cubic Sc₂O₃, (Vac_{Sc} + Vac_{O}) complex, charge -3, on the Sc site with 6 O at 2.12 Å, atom: O with 3 Sc at 1.97 to 2.08 Å, 2.4 Å from the defect
functional: r²SCAN ΔSCF
remark: such values missed their lab check
ΔE_B(O 1s) relative to the perfect crystal: -1.40 eV
initial-state component of the oxygen 1s XPS chemical shift, referenced to the defect-free host: -1.32 eV
final-state relaxation contribution to the O 1s BE shift from the perfect-lattice value: -0.08 eV

TiN(111)–orthorhombic Hf₀.₅Zr₀.₅O₂–TiN(111) sandwich structure with its oxygen content raised by 5.6 atoms/nm², O atom (bonded to 3 Ti at 2.20 to 2.27 Å and 2 Zr at 2.30 to 2.37 Å; 3.0 Å from the defect's centre; 1.4 Å outside the electrode's outer plane that the polarization points away from) at N on O's site (1.3 Å outside the electrode's outer plane that the polarization points away from) in a stack
functional: r²SCAN ΔSCF
remark: atoms' shifts narrowly missed their lab check; one small model of the interface; the oxide has a head-to-head domain wall; the shift's zero is unsure by a few tenths of an eV
O 1s BE shift with respect to the mean pristine orthorhombic Hf₀.₅Zr₀.₅O₂ line between 3 and 5.5 Å from the metal: -0.39 eV

amorphous Ga-Zn oxide (Ga:Zn = 1:2), O atom (neighbours Ga at 1.91 Å (which has 4 O), Zn at 1.97 Å (4 O), Zn at 2.09 Å (4 O), Zn at 2.21 Å (4 O)), defect-free, quenched sample 5
functional: LAK ΔSCF on r²SCAN geometries
remark: not checked against measurements; a learned potential made the glass
O 1s core-level binding energy shift relative to the O average in the defect-free film: -0.11 eV

monoclinic HfO₂, (Nᵢ + Nb_{Hf}) complex, charge +2, atom: O with 1 N at 1.44 Å, 2 Hf at 2.16 to 2.41 Å and 1 Nb at 2.19 Å, 1.4 Å from the defect
functional: HSE06 ΔSCF on r²SCAN geometries
remark: such values missed their lab check
O 1s XPS chemical shift vs. the equivalent site in the defect-free crystal: 2.98 eV
O 1s binding energy minus its site-averaged value in the defect-free lattice: 2.72 eV

(001)-oriented monoclinic HfO₂ between (001)-oriented Ti₃AlC electrodes, O atom (bonded to 2 Hf at 1.92 to 2.12 Å and 1 Mg at 1.95 Å; bonded to the added Mg; 3.4 Å into the monoclinic HfO2(001) from the electrode's outer plane) at Mg on Hf's site (2.9 Å into the monoclinic HfO2(001) from the electrode's outer plane) in a stack
functional: PBEsol ΔSCF on r²SCAN geometries
remark: atoms' shifts narrowly missed their lab check; one small model of the interface; the stack's own moments are left out
O 1s chemical shift relative to the same atom in the absence of the defect: -0.41 eV
ΔE_B^initial(O 1s) vs. the same atom without the defect: -0.54 eV
core-hole screening contribution to the O 1s shift with respect to the same atom in the absence of the defect: 0.13 eV

In₂O₃(111) (bixbyite, clean surface), O atom (bonded to H and C, and to In of the surface; donating an H bond to O) of intact adsorbed MeOH, adsorbate coverage of 0.56 per nm²
functional: r²SCAN ΔSCF on r²SCAN+rVV10 geometries
remark: not checked against measurements
O 1s core-level shift relative to O bonded to H and C in gas-phase methanol: -0.84 eV
initial-state part of the O 1s shift (relative to O bonded to H and C in gaseous MeOH): 1.34 eV
final-state (screening) part of the O 1s shift (relative to O bonded to H and C in gaseous MeOH): -2.18 eV

zircon-type HfSiO₄, (Vac_{O} + B_{Si}) complex, charge +1, atom: O with 1 B at 1.38 Å and 2 Hf at 2.21 to 2.40 Å, 1.4 Å from the defect
functional: r²SCAN ΔSCF
remark: such values missed their lab check
ΔE_B(O 1s) relative to the perfect crystal: 0.41 eV
initial-state component of the oxygen 1s XPS chemical shift, referenced to the defect-free host: 0.42 eV
final-state relaxation contribution to the O 1s BE shift from the perfect-lattice value: -0.01 eV

uncovered (111) face of aluminum, O atom (bonded to 3 Al of the surface) of reacted Mo(CO)6 (split into C6MoO5 (on Al) and O (on Al)), adsorbate coverage of 0.91 per nm²
functional: r²SCAN ΔSCF on r²SCAN+rVV10 geometries
remark: not checked against measurements; other products may be lower
core-level shift (CLS) of O 1s, after addition of the surface's pre-adsorption work function, with respect to O bound to C in the free hexacarbonylmolybdenum(0) molecule: -4.84 eV
initial-state part of the O 1s shift (relative to O bonded to C in gaseous hexacarbonylmolybdenum, after adding the adsorbate-free surface's work function): -2.47 eV
final-state (screening) part of the O 1s shift (relative to O bonded to C in gaseous hexacarbonylmolybdenum, after adding the adsorbate-free surface's work function): -2.37 eV

amorphous InGaZnO₄ (a-InGaZnO₄), O atom (of those within 4 Å) whose 1s level changes most at interstitial H (charge -1)
functional: HSE06 ΔSCF on r²SCAN geometries
remark: not checked against measurements; a learned potential made the glass; without the cell's charged background, about 0.2 eV higher per unit of positive charge; some sites aren't minima in HSE06; some sites include a lasting rearrangement of the glass; most sites probably have a lower form
ΔBE(O 1s) vs. the defect-free film's O mean, avg. of the 4 sites bonded to 1 In + 2 Ga: 0.30 eV
average O 1s binding energy shift of the 5 O atoms coordinated by 1 In, 1 Ga and 1 Zn, with respect to the O average in the defect-free film: -0.37 eV

clean NiSi(010) surface (indexed in Pnma with b as the shortest axis), O atom (bonded to C; O-C 1.16 Å; one of 3 alike) of intact adsorbed Ni(CO)4, adsorbate coverage of 0.89 per nm²
functional: PBEsol ΔSCF on r²SCAN+rVV10 geometries
remark: not checked against measurements; the thin slab distorts; the surface is metastable, as it has a lower form; partly dissociated, with a bond stretched by over 18%; at best metastable, as a reacted form is lower
ΔBE(O 1s) vs. O bonded to C in Ni(CO)₄(g) (adsorbate-free surface work function Φ added): -3.58 eV

La₂O₃(0001) (hexagonal phase, clean surface), surface O atom (bonded to 4 La; 0.8 Å below the adsorbate-free surface's top heavy atom) beside reacted HF (split into F (on La) and H (on O)), adsorbate coverage of 0.83 per nm²
functional: HSE06 ΔSCF on r²SCAN+rVV10 geometries
remark: its lab check passed, but had no case like this; the substrate's O line converged slowly; other products may be lower; a little less sure, as it converged slowly
O 1s core-level shift with respect to the substrate line: -0.02 eV

amorphous SiO2 on β-Ga2O3(001), O atom (bonded to 1 Si at 1.62 Å and 1 Ga at 1.82 Å with an angle of 130°; 0.5 Å into the amorphous SiO2 from the interface) in a stack
functional: HSE06 ΔSCF
remark: atoms' shifts narrowly missed their lab check; one small model of the interface; includes this model's interface dipole
ΔBE of O 1s (reference: mean line inside β-Ga₂O₃): -0.38 eV

amorphous indium-gallium oxide (1:5 In:Ga), O atom (neighbours Ga at 1.86 Å (which has 4 O), Ga at 1.87 Å (4 O), Ga at 1.89 Å (4 O)), melt-quench model no. 5, without defects
functional: r²SCAN ΔSCF
remark: not checked against measurements; a learned potential made the glass
O 1s core-level binding energy shift relative to the O average in the defect-free film: 0.58 eV

amorphous multicomponent oxide with In, Ga and Zn cations in a mole ratio of 1:3:2, O atom (neighbours Ga at 1.84 Å (which has 4 O), Zn at 1.98 Å (4 O), Ga at 2.01 Å (5 O), Zn at 2.16 Å (5 O)), melt-quench model no. 6, without defects
functional: HSE06 ΔSCF on r²SCAN geometries
remark: not checked against measurements; a learned potential made the glass
O 1s core-level binding energy shift relative to the O average in the defect-free film: 0.42 eV

Al2O3 on Al0.25Ga0.75N(0001), O atom (bonded to 4 Al at 1.88 to 2.17 Å; 2.4 Å from the defect's centre; 3.2 Å into the amorphous Al2O3 from the interface at the N face (000-1) of Al0.25Ga0.75N) at an O vacancy (charge 0; 1.7 Å into the amorphous Al2O3 from the interface at the N face (000-1) of Al0.25Ga0.75N) in a stack
functional: r²SCAN ΔSCF on HSE06 geometries
remark: atoms' shifts narrowly missed their lab check; one small model of the interface; the glass has partly ordered; atoms move off their sites; a bond of the stack has broken
O 1s chemical shift from the average binding energy in the bulk-like region of the amorphous Al₂O₃ in the absence of the defect: 1.33 eV

amorphous multicomponent oxide with In, Ga and Zn cations in a mole ratio of 1:3:6, O atom (neighbours Ga at 1.84 Å (which has 4 O), Zn at 1.93 Å (4 O), In at 2.21 Å (6 O); 3.0 Å from the defect) at an O vacancy (charge +2; the missing O was bonded to 1 Ga and 3 Zn; nearest metals Zn at 2.0 Å, Zn at 2.0 Å, Ga at 2.2 Å, Zn at 2.8 Å and Ga at 3.0 Å)
functional: r²SCAN ΔSCF
remark: not checked against measurements; a learned potential made the glass; includes a lasting rearrangement of the glass; without the cell's charged background, about 0.2 eV higher per unit of positive charge
O 1s core-level binding energy shift relative to the O average in the defect-free film: -0.44 eV

amorphous indium-gallium oxide (1:1 In:Ga), O atom (neighbours Ga at 1.84 Å (which has 3 O), In at 2.15 Å (6 O), In at 2.16 Å (5 O); 2.44 Å from the defect) at an O vacancy holding one H (charge -1; as H on metal; the missing O was bonded to 2 In and 1 Ga; nearest metals Ga at 1.5 Å, In at 1.8 Å, In at 2.3 Å, Ga at 3.0 Å and Ga at 3.3 Å)
functional: HSE06 ΔSCF on r²SCAN geometries
remark: not checked against measurements; a learned potential made the glass; it may ionize in a larger cell; metals trap two of the electrons, and in HSE06 such forms are almost never as stable as charge +1; without the cell's charged background, about 0.2 eV higher per unit of positive charge
O 1s core-level binding energy shift relative to the O average in the defect-free film: -0.89 eV

amorphous indium-zinc oxide (1:5 In:Zn), O atom (neighbours Zn at 1.91 Å (which has 4 O), Zn at 1.92 Å (4 O), Zn at 1.95 Å (3 O), Zn at 2.01 Å (4 O); 2.63 Å from the defect) at an O vacancy holding one H (charge +1; as H on metal; the missing O was bonded to 4 Zn; nearest metals Zn at 1.9 Å, Zn at 2.0 Å, Zn at 2.0 Å, Zn at 2.6 Å and In at 3.0 Å)
functional: HSE06 ΔSCF on r²SCAN geometries
remark: not checked against measurements; a learned potential made the glass; without the cell's charged background, about 0.2 eV higher per unit of positive charge
O 1s core-level binding energy shift relative to the O average in the defect-free film: 0.35 eV

amorphous multicomponent oxide with In, Ga and Zn cations in a mole ratio of 3:2:1, O atom (neighbours Ga at 1.83 Å (which has 4 O), Zn at 1.92 Å (4 O), In at 2.12 Å (5 O); 2.49 Å from the defect) at an O vacancy with one H 2.4 Å away (charge -1; as H on metal; the missing O was bonded to 1 In, 1 Ga and 2 Zn; the metals nearest to the vacant site are In at 1.7 Å, In at 1.9 Å, Ga at 2.5 Å, In at 2.5 Å and In at 3.4 Å)
functional: HSE06 ΔSCF on r²SCAN geometries
remark: not checked against measurements; a learned potential made the glass; it may ionize in a larger cell; metals trap two of the electrons, and in HSE06 such forms are almost never as stable as charge +1; without the cell's charged background, about 0.2 eV higher per unit of positive charge
O 1s core-level binding energy shift relative to the O average in the defect-free film: -0.55 eV

amorphous indium-gallium oxide (2:1 In:Ga), O atom (of a hydroxyl; neighbours In at 2.11 Å (which has 5 O), Ga at 2.18 Å (5 O), In at 2.29 Å (5 O); H at 0.978 Å; 0.98 Å from the defect) at interstitial H (charge -1; as a hydroxyl; nearest metals Ga at 2.5 Å, In at 2.6 Å, In at 2.7 Å, Ga at 2.8 Å and In at 3.5 Å)
functional: LAK ΔSCF on r²SCAN geometries
remark: a learned potential made the glass; it may ionize in a larger cell; metals trap two of the electrons, and in HSE06 such forms are almost never as stable as charge +1; without the cell's charged background, about 0.2 eV higher per unit of positive charge
O 1s core-level binding energy shift relative to the O average in the defect-free film: 1.66 eV

SiO₂ on 4H-SiC(0001) and (000-1), O atom (bonded to 2 Si at 1.60 to 1.76 Å with an angle of 116°; 2.9 Å from the defect's centre; 0.4 Å into the amorphous SiO2 from the interface at the C face (000-1) of 4H-SiC) at a Si vacancy (charge -1; spin moment 1 μB; 1.4 Å into the 4H-SiC from the interface at the C face (000-1) of 4H-SiC) in a stack
functional: r²SCAN ΔSCF on HSE06 geometries
remark: atoms' shifts narrowly missed their lab check; one small model of the interface; the mean of any spin-split line; atoms move off their sites
O 1s chemical shift relative to the same atom in the absence of the defect: -1.88 eV

amorphous gallium-zinc oxide (1:1 Ga:Zn), O atom (neighbours Zn at 1.94 Å (which has 4 O), Zn at 2.03 Å (4 O), Zn at 2.03 Å (4 O), Zn at 2.06 Å (3 O); 2.98 Å from the defect) at interstitial H (charge -1; as H on metal; nearest metals Zn at 1.7 Å, Zn at 1.8 Å, Zn at 2.3 Å, Zn at 2.4 Å and Zn at 2.7 Å)
functional: LAK ΔSCF on r²SCAN geometries
remark: not checked against measurements; a learned potential made the glass; usually not the lowest form at this charge; includes a lasting rearrangement of the glass; without the cell's charged background, about 0.2 eV higher per unit of positive charge
O 1s core-level binding energy shift relative to the O average in the defect-free film: -0.53 eV

rock salt MgO, (Hᵢ + Na_{Mg}) complex, charge 0, atom: O with 1 H at 0.97 Å, 5 Mg at 2.09 to 2.29 Å and 1 Na at 2.35 Å, 1.0 Å from the defect
functional: HSE06 ΔSCF on r²SCAN geometries
remark: such values missed their lab check
ΔE_B(O 1s) relative to the perfect crystal: 2.80 eV

β-Si3N4(0001) with 6.0 NH2 and 6.0 NH per nm², O atom (bonded to C and Ti; accepting an H bond from N; one of 4 alike) of intact adsorbed Ti(OiPr)4, coverage 0.67 per nm²
functional: PBEsol ΔSCF on r²SCAN+rVV10 geometries
remark: not checked against measurements
ΔBE of O 1s with respect to O bonded to C and Ti in isolated gas-phase titanium tetraisopropoxide: -1.48 eV